DFT results

triclinic HfZrO4 [P-1, no. 2], Ta-on-Zr substitution, ordered alloy / DD-RSH-CAM (remark: spin-orbit coupling matters here, and is left out; less sure for a partly filled d or f shell; this method missed its lab check) / (+/0) thermodynamic transition level above the valence band edge: 5.24 eV / (+/0) thermodynamic transition level below the conduction band edge: 1.28 eV / (0/-) thermodynamic transition level above the valence band edge: 5.81 eV / (0/-) thermodynamic transition level below the conduction band edge: 0.70 eV
w-AlN, Sb-on-Al substitution / G0W0 from r2SCAN + r2SCAN relaxation energies (remark: a charge may not be stable; the host's gap may be too narrow; not converged with the cell's size; not checked against measurements) / (+/0) thermodynamic transition level above the valence band edge: 3.46 eV / (0/-) thermodynamic transition level above the valence band edge: 5.14 eV / (-/2-) thermodynamic transition level above the valence band edge: 5.21 eV
periclase (MgO), Pd-on-Mg substitution / G0W0 from r2SCAN + r2SCAN relaxation energies (remark: less sure for a partly filled d or f shell; the host's gap may be too narrow; a doubtful quasiparticle; not converged with the cell's size; not checked against measurements) / (-/2-) thermodynamic transition level above the valence band edge: 6.90 eV
α-quartz SiO2 [P3221, no. 154], Cr in an interstitial position / DD-RSH-CAM (remark: a lower state may be missing; less sure for a partly filled d or f shell; the host's gap may be too wide; this method missed its lab check) / (-/2-) thermodynamic transition level above the valence band edge: 9.67 eV / (-/2-) thermodynamic transition level below the conduction band edge: 1.25 eV / (2-/4-) thermodynamic transition level above the valence band edge: 10.51 eV / (2-/4-) thermodynamic transition level below the conduction band edge: 0.41 eV
Si-I, H–Au defect pair (H_i–Au_Si), spin state with total moment 1 μB for defect charge +1 and 2 μB for defect charge 0 / HSE06 (remark: the spin is unsure) / (+/0) thermodynamic transition level above the valence band edge: 0.23 eV / (+/0) thermodynamic transition level below the conduction band edge: 0.92 eV
orthorhombic Si2ON2 [Cmc21, no. 36], Mo-on-Si substitution / G0W0 from r2SCAN + r2SCAN relaxation energies (remark: less sure for a partly filled d or f shell; the host's gap may be too narrow; not converged with the cell's size; not checked against measurements) / (2+/+) thermodynamic transition level above the valence band edge: 1.47 eV
vacancy at a Ge site in free-standing monolayer puckered GeSe / rev-vdW-DF2 (remark: a carrier spreads over the cell; one charge is never the lowest in HSE06 (negative U); such values missed their lab check) / (0/-) thermodynamic transition level above the valence band edge: 0.20 eV / (0/-) thermodynamic transition level below the conduction band edge: 0.99 eV / (0/-1) charge transition level relative to the vacuum level: -4.51 eV
a-C:H (36% H) containing one added Ca atom, cell average, taking the minimum-energy configuration from each cell / DD-PBE0 on r2SCAN geometries (remark: not checked against measurements; the glass is a bond-switching model; charge or spin leaves the guest in some cells; an electronic state is unsure) / (+/0) thermodynamic transition level above the valence band edge: 2.40 eV
monoclinic ZrO2 [P21/c, no. 14], F–F defect pair (F_i–F_O), global-minimum configuration found for each charge state / DD-r2SCAN (remark: not checked against measurements) / (+/0) thermodynamic transition level above the valence band edge: 1.09 eV / pressure derivative of the (+1/0) level position above the valence-band maximum: -21 meV/GPa / pressure dependence of the (+1/0) level depth below E_C, d(E_C − E_T)/dP: 23 meV/GPa
monoclinic HfO2 [P21/c, no. 14], C-on-O substitution, at the 4e position, surrounded by 3 hafnium and 1 oxygen atoms averaging 2.19 Å away / HSE06 (remark: the host's gap may be too narrow) / (4+/3+) thermodynamic transition level above the valence band edge: 2.38 eV / (4+/3+) thermodynamic transition level below the conduction band edge: 3.30 eV / (+/-) thermodynamic transition level above the valence band edge: 3.20 eV / (+/-) thermodynamic transition level below the conduction band edge: 2.49 eV / (-/2-) thermodynamic transition level above the valence band edge: 3.64 eV / (-/2-) thermodynamic transition level below the conduction band edge: 2.05 eV
an adatom of Ti on free-standing monolayer 1T-PtS2 / r2SCAN+rVV10 + spin-orbit coupling (remark: depends on the cell's size; the same atoms are lower as another defect; such values missed their lab check) / (0/-) thermodynamic transition level above the valence band edge: 2.59 eV / (0/-) thermodynamic transition level below the conduction band edge: -0.57 eV / (0/-1) charge transition level relative to the vacuum level: -4.01 eV
O substituting for Se in free-standing monolayer 1T-PtSe2 / r2SCAN+rVV10 (remark: such values missed their lab check) / (0/-) thermodynamic transition level above the valence band edge: 1.82 eV / (0/-) thermodynamic transition level below the conduction band edge: -0.25 eV / (0/-1) charge transition level relative to the vacuum level: -4.13 eV